Simulation summary

hexagonal HfRhGe [P-62m] by anisotropic Eliashberg theory in r2SCAN => Tc within anisotropic Migdal-Eliashberg theory at the r2SCAN level 3.8 K
cubic La6PbBi [Fm-3m] by anisotropic Eliashberg theory in r2SCAN => Tc within anisotropic Migdal-Eliashberg theory at the r2SCAN level 7.6 K
NaCaPdH6 [F-43m] by anisotropic Eliashberg theory in r2SCAN => Tc within anisotropic Migdal-Eliashberg theory at the r2SCAN level 6.3 K
NaSrPt2H6 [P4/mmm] by anisotropic Eliashberg theory in r2SCAN => Tc within anisotropic Migdal-Eliashberg theory at the r2SCAN level 15.7 K